Calculated properties

crystal  symmetry  system  functional  result
Cs2Sn2Cl3Br3  P-4m2  -  PET-OMat-S (machine-learned potential)  formation energy from the elements -1.49 eV atom⁻¹
ordered Sn₀.₂₅Ge₀.₇₅  No. 164  +4.5% biaxial strain in the (0001) plane  DFT (PBE)  ΔE vs. the undeformed cell 37.23 meV/atom; mean in-plane stress σ_∥ (positive = tensile) 4.485 GPa
LiMnRhO4  Imma  -1% uniaxial strain along [100]  DFT (r2SCAN)  net magnetic moment μ 0.43 Bohr magnetons per atom
In₂NiSn  No. 156  at 8 GPa  MACE-MPA-0 (machine-learned potential)  volume per atom 20.1 A^3/atom